La2Rh3Si5 (Ibam): theory against experiment

Superconducting temperature
- experiment: 4.45 K (oI40 (Co3Si5U2 type))
- calculated, DFT (r2SCAN): 3.4 K
- calculated, r²SCAN, by McMillan's formula: 3.9 K
- calculated, r²SCAN, by Allen and Dynes formula: 4 K

Band gap
- experiment: 0 eV (oI40 (Co3Si5U2 type), a metal, no gap)
- calculated, DFT (r2SCAN): 0.00 eV
- calculated, r²SCAN+rVV10: 0.00 eV